Simulation summary

r2SCAN run on PdAuIn2 [P4/mmm], 5 GPa finished: near-Fermi-level density of states (DOS, window half-width ≈ 0.2 eV) = 0.244 states/eV per atom, mean Fermi velocity ⟨vF⟩ = 11.37 10⁵ m/s
PBEsol run on Ba2IrNiO6 [Fm-3m] (remark: doubtful) finished: near-Fermi-level density of states (DOS, window half-width ≈ 0.2 eV) = 0.333 states/eV per atom, maximum atom-resolved spin moment = 1.677 μ_B
HSE06 run on HfNi4 [I4/m] finished: near-Fermi-level density of states (DOS, window half-width ≈ 0.2 eV) = 0.660 states/eV per atom, shear modulus (VRH average) = 48.12 GPa, VRH-averaged elastic modulus E = 133.0 GPa, elastic modulus C11 = 252.5 GPa, elastic modulus C12 = 141.3 GPa, elastic modulus C13 = 167.3 GPa
LDA run on beta-CoAl, under +1.5% shear between [001] and [110] finished: near-Fermi-level density of states (DOS, window half-width ≈ 0.2 eV) = 0.464 states/eV per atom, mean Fermi velocity ⟨vF⟩ = 3.216 10⁵ m/s, E(ε) − E(0) = 1.252 meV atom⁻¹, shear stress = 2.446 GPa
LDA (VWN) run on TiNbMo4 [F-43m] finished: near-Fermi-level density of states (DOS, window half-width ≈ 0.2 eV) = 0.871 states/eV per atom
LDA run on Y2S [P4/nmm], on the lattice of Sc2S finished: near-Fermi-level density of states (DOS, window half-width ≈ 0.2 eV) = 0.855 states/eV per atom
PBEsol run on Y3NbN4 [Cmmm] finished: near-Fermi-level density of states (DOS, window half-width ≈ 0.2 eV) = 0.241 states/eV per atom
PBEsol run on LaZr5Al4 [P4/mmm] finished: near-Fermi-level density of states (DOS, window half-width ≈ 0.2 eV) = 0.802 states/eV per atom, shear modulus (VRH average) = 43.95 GPa, VRH-averaged elastic modulus E = 113.9 GPa, elastic modulus C11 = 153.8 GPa, elastic modulus C12 = 56.18 GPa, elastic modulus C13 = 71.20 GPa
rVV10 run on Hf2S2SeTe [P3m1] finished: near-Fermi-level density of states (DOS, window half-width ≈ 0.2 eV) = 0.255 states/eV per atom, shear modulus (VRH average) = 21.27 GPa, VRH-averaged elastic modulus E = 52.79 GPa, elastic modulus C11 = 101.3 GPa, elastic modulus C12 = 18.85 GPa, elastic modulus C13 = 12.34 GPa
PBEsol run on LaInC [P4/nmm] (remark: doubtful) finished: near-Fermi-level density of states (DOS, window half-width ≈ 0.2 eV) = 0.540 states/eV per atom
HSEsol run on LaYPtZn [Amm2] finished: near-Fermi-level density of states (DOS, window half-width ≈ 0.2 eV) = 0.718 states/eV per atom, mean Fermi velocity ⟨vF⟩ = 3.472 10⁵ m/s
LAK run on Cd6Si2N [Fm-3m], with the lattice vectors of Mg6Si2N finished: near-Fermi-level density of states (DOS, window half-width ≈ 0.2 eV) = 0.249 states/eV per atom